When an O atom (bonded to 3 In at 2.02 to 2.11 Å) in amorphous 5:1:3 indium-gallium-zinc oxide (pristine structure from quench run 2) is calculated with HSE06 on r²SCAN geometries (remark: such values missed their lab check; a learned potential made the glass), the NQCC C_Q for ¹⁷O is 4.55 MHz.
When the surface reaction Ti(NH₃)Br₂_ads → Ti(NH₃)Br_ads + Br_ads on TiN(100), N/Ti termination is calculated with r²SCAN+rVV10//rev-vdW-DF2 (remark: the same calculation in rev-vdW-DF2 missed its lab check; the top lies below the separated reactants or products), the Ea from the adsorbed reactant is 0.80 eV.